Calculated properties

harmonic transition-state theory on rev-vdW-DF2 gives the reaction Ru(chd)(CO)3* → Ru(cyclo[CH2CHCHCHCHCH])(CO)3* + H* on Al-terminated RuAl(100) precovered with 16.1 H per nm² (1.61 nm² cell, chd: 1,3-cyclohexadiene) (remark: this method missed its lab check on clean surfaces' barriers; any barrier to entering the layer is left out; may be too fast, as any rise to the separated fragments isn't counted) a log10 of the reaction probability per collision from the gas (300 °C, if the layer doesn't block it) of -0.1.
ωB97M-V/SMD//B3LYP-D4 gives the aqueous cleavage of the Zr-O bond of Zr(OH)3-OZr(OH)3 (a cluster model of ZrO2) by acid hydrolysis with H3O⁺ (2 further explicit waters, etchant at 1 mol/L, hydrolysis) (remark: this method missed its lab check; includes the metal's uptake of water; the metal may hold too few waters; forms with a further bridge, which can be much lower, were left out) a Gibbs energy of the reactant complex relative to the separated reactants (25 °C) of -97.2 kJ/mol, a Gibbs energy of the transition state relative to the separated reactants (Zr-O breaks, 25 °C) of -50.6 kJ/mol and a Gibbs energy of the product complex relative to the separated reactants (25 °C) of -60.1 kJ/mol.
rev-vdW-DF2 predicts that substitutional Ir at a site 3.1 Å below the W(100) surface has a height of Ir above the clean surface's top atoms of -3.04 Å, a displacement of Ir from the lattice site of 0.04 Å, a distance from Ir to the nearest W of 2.75 Å, a Bader charge of Ir of -1.13 e and a largest displacement of a host atom of 0.24 Å.
r²SCAN-D4//ωB97X-D3(BJ) gives the gas-phase dissociation MgCpCl → MgCl + Cp (remark: not checked against measurements) a bond dissociation energy at 0 K of 3.44 eV.